HoTlS2 (space group R-3m, rhombohedral) by DFT (PBEsol) (remark: not the ground state) → V/N 25 Å3/atom
MgZrPdCu (space group F-43m, cubic) by EAM (force field) → V/N 17 Å3/atom
Ba5Au2O8 (space group I4/mmm, tetragonal) by HSE06 hybrid DFT → V/N 17 Å3/atom
Nb2MoSi (space group P42/mmc) by r2SCAN meta-GGA → V/N 16 Å3/atom
UBiTe (space group P4/nmm, tetragonal) by DFT (PBEsol) → V/N 28 Å3/atom
Au4Ag2Sn3 (space group C2/m, monoclinic) by PET-OMat-S (machine-learned potential) → V/N 21 Å3/atom
Zr2In (space group Cmcm) by r2SCAN meta-GGA → V/N 22 Å3/atom
Rb2In2As2O (space group C2/m, monoclinic) by DFT (PBEsol) → V/N 27 Å3/atom
PtAu4Cu5 (space group P4/mmm, tetragonal) by PET-MAD-S 1.6 (machine-learned potential) → V/N 14 Å3/atom
LiNi2Si (space group Fm-3m, cubic) by r2SCAN+rVV10 → V/N 10 Å3/atom
Cs2BaCd2Te4 (space group C2/m) by DFT (PBEsol) → V/N 40 Å3/atom
Zn3HgS4 (space group P6_3mc, hexagonal) by r2SCAN meta-GGA → V/N 21 Å3/atom